First-principles data

Within r2SCAN+rVV10, orthorhombic Cu1 Hf1 K1 Se3 (Cmcm) is found to have a computed Kane energy E_P of the lowest direct interband transition of 0.19 eV.